SCAN+rVV10 predicts that K₂O₆SnTa (Fm3̄m, cubic) has a calculated E_gap of 0.00 eV.